## orthorhombic I₃Li₂Rb (Imm2, orthorhombic)
r2SCAN+rVV10 results
magnetic moment: 0.00 μB per atom

## hexagonal Be₃MgO₄ (P6₃mc, hexagonal)
r²SCAN results
atomic volume: 8.0 A^3/atom